Simulation summary

Tl3InCl6 in P312 was studied in HSEsol, where its formation enthalpy equals -1.1 eV/atom.